First-principles data

CdCoF5 [Immm], spins alternating (110) planes / N12 / maximum site-projected spin moment: 2.947 μB / ΔE vs. the FM-initialized calculation: -24.70 meV per Co atom